First-principles data

O_i defect in amorphous In-Ga-Zn oxide, cation ratio In:Ga:Zn = 4:2:3 (at a site where it rests at charge 0 as a peroxide ion, with O bonded to In at 2.14 Å, In at 2.25 Å, In at 2.34 Å, and O bonded to In at 2.15 Å, Fermi level at the conduction band minimum, against ½O2) was studied in DD-PBE0 (remark: a learned potential made the glass; not checked against measurements, and a related check on crystals missed; one site in one model), where its E_f (q = 0) equals 0.94 eV.
Within rev-vdW-DF2, the reaction N2H4* → NH2NH* + H* on Ru(0001) precovered with 1.9 (MeCp) per nm² (1.59 nm² cell) (remark: this method missed its lab check on clean surfaces' barriers) is found to have a barrier height from the adsorbed reactant to the transition state of 0.65 eV and an ETS − E(separately adsorbed products) of 1.65 eV.
SiMe3F adsorbed on bare monoclinic HfO2(-111) (coverage 0.76 per nm², reacted: split into SiC3H9 (on O) and F (on Hf), 1 Si-F bond opened) was studied in rev-vdW-DF2//r²SCAN+rVV10 (remark: not checked against measurements; other products may be lower), where its energy change on reactive adsorption of the gas-phase molecule (negative if exothermic) equals -1.84 eV.
A neutral Te atom on Si's site in clean Si(001)-(2×1) surface with Sb as the topmost atomic layer (surface cell area 2.36 nm²) was studied in HSE06-D3(BJ)//r²SCAN+rVV10 (remark: r2SCAN+rVV10 missed its lab check; includes a rearrangement of the surface; its electronic state is in doubt), where its third-layer segregation energy under a dimer row, referenced to the ninth layer, negative if favourable equals -0.38 eV and its segregation energy to the 4th atomic layer from the 9th, between the dimer rows (negative = energetically favored) equals -0.26 eV.
Within DFT-HSE06, a silicon monovacancy near the interface of Si3N4 with the (111) face of silicon (d = 0.7 Å into Si from interface 1, site coordinated by 1 N and 3 Si atoms) (remark: one site in one model) is found to have a M_tot (spin) for charge state 0 of 0.00 Bohr magnetons and a shortest N–Si separation across the vacancy, charge state 0 of 1.80 Å.
An O atom (bonded to 2 Ga and 2 Zn; to 2 Ga and 1 Zn without the defect; 2.85 Å from the defect) at an O vacancy (charge 0; the missing O was bonded to 1 Ga and 3 Zn; nearest metals Zn at 1.6 Å, Zn at 1.7 Å, Ga at 1.8 Å, Zn at 2.3 Å and Zn at 3.5 Å) in amorphous gallium zinc oxide with an atomic Ga:Zn ratio of 1:2 was studied in DFT-r2SCAN (remark: such values missed their lab check; a learned potential made the glass), where its ¹⁷O C_Q equals 3.78 MHz and its electric-field-gradient (EFG) asymmetry η equals 0.53.
Within r²SCAN molecular dynamics, one impact of a neutral 25 eV Ne atom on rearranged form of amorphous Si3N4 with NH2 and NH (incident along the normal, on a line that passes 1.12 Å from N 4.2 Å below the top and 0.41 Å from Si 5.2 Å below the top, slab at 0 K, depths below the host's highest atom, negative above it) (remark: one trajectory, not a mean; a learned potential made the glass) is found to have an E_kin of the slab at 147.4 fs of 8.09 eV, an E_kin of the slab at 187.9 fs of 6.78 eV and an E_kin of the slab at 228.4 fs of 5.21 eV.
the reaction Ni(Me-amd)2* → Ni(CH3NC(CH3)NCH2)(Me-amd)* + H* on Al/Ni-terminated NiAl(110) precovered with 2.4 Me-amd per nm² (1.64 nm² cell, Me-amd: N,N'-dimethylacetamidinate) was studied in RPBE//rev-vdW-DF2 (remark: any barrier to entering the layer is left out), where its energy of the activated complex relative to the reactant in the gas phase equals 4.86 eV.
2H-stacked WSe2 (P63/mmc) in which silicon substitutes for 2.08% of the selenium atoms (impurity density 6.7×10²⁰ cm⁻³) (bulk layered structure, periodically repeated neutral impurities, r2SCAN+rVV10 lattice of the pure host, spin-orbit coupling not included) was studied in HSE06 on r²SCAN+rVV10 geometries (remark: not checked against measurements), where its calculated energy gap of the pure host crystal equals 1.497 eV.
Within LAK on r²SCAN geometries, a Ga atom (bonded to 4 O at 1.82 to 1.88 Å) in amorphous gallium zinc oxide with an atomic Ga:Zn ratio of 5:1 (defect-free, melt-quenched sample 4) (remark: such values missed their lab check; a learned potential made the glass) is found to have a ⁷¹Ga quadrupole coupling C_Q (eQV_zz/h) of 14.1 MHz.
Within transition-state theory with Eckart tunneling on PW6B95-D3(BJ)//ωB97X-D3(BJ), the gas-phase reaction RuF5 + HI → RuF4I + HF (remark: the same calculation in ωB97M-V missed its lab check on rates; in ωB97M-V at 300 °C it's limited by collisions, so only an upper bound; overstated, as the saddle lies below the reactants) is found to have a log10 k_HPL at 100 °C (k in cm³/molecule/s) of -9.6, a log10 k_HPL at 200 °C (k in cm³/molecule/s) of -9.6, a log10 k_HPL at 300 °C (k in cm³/molecule/s) of -9.6 and a log10 k_HPL at 400 °C (k in cm³/molecule/s) of -9.7.
Within DFT-PBEsol, the band of the antisymmetric Pt-C stretch of CH bonded to two C and Pt (mixed with the skeletal bend at CH bonded to two C and Pt; one mode per cell) at the reacting site after the step Pt(MeCp)Me3 → C9H15Pt* + H* (Pt(MeCp)Me3 dissociates at a C-H bond of the ring's methyl) on Ir(111), with a quarter layer of O in fcc hollows (2×2) (1.0 nm² supercell) (remark: such values missed their lab check in r2SCAN+rVV10; the product may have lower forms) is found to have a harmonic frequency ω of 297 cm^-1.
Within DFT-r2SCAN, rhodium incorporated on the magnesium sublattice (Rh_Mg) in rocksalt MgO (spin magnetic moments of 1 and 2 μB in charge states 0 and -1, respectively) (remark: such energies were too low in their lab check) is found to have a vertical optical emission energy, conduction band to defect, charge 0 before capture of 0.46 eV, a vertical optical transition energy for electron ionization at q = -1 of 3.43 eV, a vertical photoluminescence energy for hole capture at charge -1 of 2.26 eV and an optical ionization energy (vertical) for hole detrapping from charge 0 of 5.23 eV.
gaseous NI (name: nitrogen monoiodide) was studied in binary-encounter-Bethe (BEB) theory on Hartree-Fock orbitals with an ωB97M-V threshold (remark: this method missed its lab check; its ionization threshold is unsure), where its maximum total electron-impact ionization cross section equals 6.44 Å².
An Al atom (bonded to 3 N at 1.85 Å; 2.1 Å from the defect's centre; 1.4 Å into the Al0.25Ga0.75N from the interface at the Ga face (0001) of GaN) at an N vacancy (charge +1; 3.5 Å into the Al0.25Ga0.75N from the interface at the Ga face (0001) of GaN) in a stack of pseudomorphic Al0.25Ga0.75N on GaN(0001) was studied in r²SCAN ΔSCF on HSE06 geometries (remark: atoms' shifts narrowly missed their lab check; one small model of the interface; the alloy is an ordered stand-in; the frozen core made Al's shifts 12% off in test molecules), where its shift in the aluminum 2p core-electron binding energy from its mean inside the pristine Al0.25Ga0.75N equals 0.84 eV.
Within HSE06 on r²SCAN geometries, a Zn atom (bonded to 4 O; 2.91 Å from the defect) at an O vacancy holding one H (charge +1; as H on metal; the missing O was bonded to 2 In and 2 Zn; nearest metals Zn at 1.9 Å, In at 2.3 Å, Zn at 2.6 Å, In at 2.7 Å and Zn at 3.1 Å) in amorphous indium zinc oxide with an atomic In:Zn ratio of 1:2 (remark: such values missed their lab check; a learned potential made the glass; the sign means little, as η is near 1) is found to have a ⁶⁷Zn NMR quadrupolar coupling parameter C_Q of -16.9 MHz.
Within DFT-r2SCAN, a Zn atom (bonded to 4 O; 2.52 Å from the defect) at interstitial H (charge -1; as a hydroxyl; nearest metals Zn at 2.5 Å, In at 2.6 Å, In at 2.9 Å, In at 2.9 Å and In at 3.0 Å) in amorphous indium zinc oxide with an atomic In:Zn ratio of 5:1 (remark: such values missed their lab check; a learned potential made the glass; it may ionize in a larger cell; metals trap two of the electrons, and in HSE06 such forms are almost never as stable as charge +1) is found to have a ⁶⁷Zn NMR quadrupolar coupling parameter C_Q of 42.0 MHz and an electric-field-gradient (EFG) asymmetry η of 0.62.
Within HSE06 on r²SCAN geometries, substitutional Ge on the C site at a perfect 60° dislocation in C in Fd-3m, no. 227 (Burgers vector 1/2⟨110⟩, line along ⟨110⟩, glide plane (111), core structure: glide set, with a 5/7 ring and its core atoms paired along the line, one defect per 10.1 Å of line) (remark: the same calculation in r2SCAN missed its lab check in Si) is found to have a dislocation binding energy of the defect with charge 0, positive if attractive of 4.97 eV.
N on O's site near the interface of amorphous HfO2 on amorphous InGaZn4O7 (6.5 Å into the amorphous InGaZn4O7 from interface 2, at a site bonded to 1 Ga + 1 In + 2 Zn) was studied in DFT-HSE06 (remark: one site in one model; includes a wider rearrangement of the stack; not converged with the cell's size; an unsure charge correction; this method missed its lab check), where its effective Hubbard correlation energy U of the defect at charge +4 equals -0.77 eV, its effective Hubbard correlation energy U of the defect at charge +3 equals 0.01 eV and its effective Hubbard correlation energy U of the defect at charge +2 equals 0.26 eV.
gaseous MoSCl4 (name: tetrachlorosulfidomolybdenum) was studied in G0W0@ωB97X-D3(BJ)//ωB97X-D3(BJ) (remark: not checked against measurements), where its ionization energy of occupied level 13, counted from the highest, degenerate levels grouped equals 25.4 eV.
a 3-atom Sb cluster on bare RuAl(110) (unreacted with the surface) was studied in RPBE (remark: the same calculation in r2SCAN+rVV10 missed its lab check), where its energy of the heaped or upright form relative to the flat-lying form equals 2.34 eV.
Selenium incorporated on the oxygen sublattice (Se_O) in alpha-NbO2 (3-coordinate 16f site with Nb neighbors at d_mean = 2.04 Å, in the growth limit that most favors the defect, μ_Se = -0.86 eV and μ_O = -3.52 eV taking the pure elements as zero) was studied in r²SCAN with HSE06 band edges (remark: a lower state may be missing; not converged with the cell's size; not checked against measurements), where its defect formation energy at the valence band maximum (q = 0) equals 3.02 eV.
A Si atom (bonded to 4 C at 1.88 to 1.91 Å; 4.5 Å from the defect's centre; 6.8 Å into the 4H-SiC from the interface) at interstitial H (charge +1; 4.8 Å into the 4H-SiC from the interface) in a stack of nitrided SiO2/4H-SiC(11-20) was studied in PBEsol ΔSCF on HSE06 geometries (remark: atoms' shifts narrowly missed their lab check; one small model of the interface; the frozen core made Si's shifts 12% too large in test molecules), where its EB(Si 2p) − ⟨EB⟩(Si 2p inside defect-free 4H-SiC) equals 0.37 eV, its Si 2p initial-state shift with respect to the average binding energy in the interior of the 4H-SiC without the defect equals 0.39 eV and its core-hole screening component of the silicon 2p XPS shift from the mean peak position inside the 4H-SiC without the defect equals -0.02 eV.
An F atom (bonded to Al of the surface) of reacted SF4 (split into F3S (on O) and F (on Al)) on bare alpha-Al2O3 (0001) (adsorption density 0.73 nm⁻²) was studied in HSE06 ΔSCF on r²SCAN+rVV10 geometries (remark: its lab check passed, but had no case like this; other products may be lower), where its BE(F 1s) relative to E_vac of the surface prior to adsorption (single-line experimental calibration) equals 689.40 eV.
An O atom (neighbours Ga at 1.81 Å (which has 4 O), Zn at 1.95 Å (4 O), Zn at 1.95 Å (4 O); 3.22 Å from the defect) at an O vacancy (charge 0; the missing O was bonded to 1 Ga and 3 Zn; nearest metals Zn at 1.4 Å, Zn at 1.8 Å, Zn at 1.9 Å, Ga at 3.0 Å and Zn at 3.4 Å) in amorphous gallium zinc oxide with an atomic Ga:Zn ratio of 1:5 was studied in LAK ΔSCF on r²SCAN geometries (remark: not checked against measurements; a learned potential made the glass; includes a lasting rearrangement of the glass), where its O 1s core-level binding energy shift relative to the O average in the defect-free film equals -0.40 eV.
Within r²SCAN+rVV10, the ligand transfer F* + GeCl4 → Cl* + GeFCl3, which hands Cl to the added Al atom (originally bonded to 5 F) on AlF3/α-AlF3(01-12) with one AlF3 unit added (surface unit cell of 1.92 nm²) (remark: this method missed its lab check on barriers; a higher saddle may lie on the way; a lower path may exist; the barrier may be largely the molecule's release from another site) is found to have an intrinsic barrier from the adsorbed state of 1.39 eV, a ΔETS (relative to the separated reactants) of 0.67 eV and a reverse barrier from the adsorbed products of 0.41 eV.
Within DFT-r2SCAN, a helium interstitial defect (He_i) in AuAl2 in Fm-3m, no. 225 (in a 1 bar helium atmosphere, barring compound formation) (remark: not checked against measurements) is found to have a log₁₀ ceq (dissolved He atoms per host atom, T = 100 °C) of -21.9, a log₁₀ ceq (dissolved He atoms per host atom, T = 400 °C) of -15.1 and a log₁₀ ceq (dissolved He atoms per host atom, T = 800 °C) of -11.9.
Within DFT-PBEsol, ZrO2 in P2_1/c, no. 14 (baddeleyite-type, a < b < c setting, β = 99°, relaxed (pure) shear on the (110)[00-1] slip system) (remark: the same calculation in r2SCAN missed its lab check) is found to have a τ_ideal (true shear stress, first peak) of 7.23 GPa.
Sb on B's site at the coherent twin boundary on (111) in BAs in F-43m (a rotation twin, charge 0) was studied in r²SCAN (VASP) (remark: not checked against measurements), where its E_seg at the site nearest the fault plane, negative for binding equals -0.009 eV, its segregation energy at the lowest-energy site near the fault (negative = bound) equals -0.389 eV and its change in the fault energy per 1% of sites (of the B sites, estimated for a dilute random solution) equals -1.3 mJ/m².
the reaction ZrCp2* + H* → Zr(Cp)* + CpH* on Al-terminated D023-ZrAl3(110) was studied in RPBE//rev-vdW-DF2 (remark: the path may rise further; only an estimate, as no saddle converged), where its activation energy relative to the separately adsorbed reactants equals 0.99 eV.
Within r²SCAN with semicore states, an In atom (bonded to 6 O at 2.12 to 2.36 Å) in amorphous In-Ga-Zn oxide (In:Ga:Zn = 5:1:3) (defect-free, quenched sample 5) (remark: such values missed their lab check, which had only other elements; a learned potential made the glass) is found to have a ¹¹⁵In quadrupolar coupling constant C_Q of 122 MHz.
An O atom (of a hydroxyl; neighbours Zn at 1.99 Å (which has 4 O), Ga at 2.04 Å (5 O), Zn at 2.17 Å (4 O); H at 0.983 Å; 0.98 Å from the defect) at an O vacancy holding two H (charge +2; as one H on metal and a hydroxyl; the missing O was bonded to 1 In, 1 Ga and 1 Zn; nearest metals Ga at 2.1 Å, Zn at 2.2 Å, In at 2.7 Å, Ga at 2.8 Å and Zn at 3.1 Å) in amorphous InGaZnO_x (In/Ga/Zn molar ratio 1/4/1) was studied in LAK on r²SCAN geometries (remark: such values missed their lab check; a learned potential made the glass), where its ¹⁷O C_Q equals -5.31 MHz and its electric-field-gradient (EFG) asymmetry η equals 0.67.